Simulation summary

one N atom replacing one O atom in amorphous Ga-Zn oxide (Ga:Zn atomic ratio 1:5), O site originally coordinated by four Zn atoms at 1.90, 1.95, 1.99 and 2.06 Å; HSE06 (remark: a learned potential made the glass; not checked against measurements, and a related check on crystals missed; a single hole may be bound too weakly; one site in one model); U_eff 0.38 eV
STHs (O-O peroxide defect, q = +2) in a-In-Ga-O (In/Ga = 1/1), on atoms within a few Å of an O site at the VBM, initially bonded to Ga (1.87 Å), In (2.04 Å) and In (2.23 Å); r2SCAN (remark: a learned potential made the glass; not checked against measurements, and a related check on crystals missed; a single hole may be bound too weakly; one site in one model; a lower form of another sort isn't counted); U_eff -0.36 eV
interstitial H near the interface of pseudomorphic Si on Si0.75Ge0.25(001), 8.2 Å into the Si0.75Ge0.25 from interface 1, bonded to 2 Si at charge +1, bonded to 1 Si at charge -1; r2SCAN (remark: one site in one model; the same calculation in HSE06 missed its lab check); U_eff (q = 0) -0.29 eV
Si DB with three O nearest neighbours near the interface of SiO2/4H-SiC, polar faces, 4.6 Å inside the amorphous SiO2 layer from interface 1, which it forms with the Si face ((0001)) of 4H-SiC; HSE06 (remark: one site in one model; this method missed its lab check); U_eff (q = 0) 1.05 eV